Task: estimate the PBEsol+SOC result for Cu₇Co₂ (#162).
Answer: density of states within about 0.2 eV of the Fermi energy 0.561 states/eV per atom, maximum local spin moment 1.509 μ_B and highest atom-resolved orbital moment m_L in absolute value 0.088 μ_B

Task: estimate the HISS+SOC result for Pb₅Au₂ (#166) (under 1.5 GPa).
Answer: density of states within about 0.2 eV of the Fermi energy 0.358 states/eV per atom

Q: What does r²SCAN+rVV10 give for TiReSe₄ (#65)?
A: The density of states within about 0.2 eV of the Fermi energy is 0.795 states/eV per atom.

Q: What does LDA give for PtCo₂FeN (#123) (under 9 GPa)?
A: The density of states within about 0.2 eV of the Fermi energy is 0.979 states/eV per atom, the spin polarisation near the Fermi level is -42.45 % and the maximum local spin moment is 2.371 μ_B.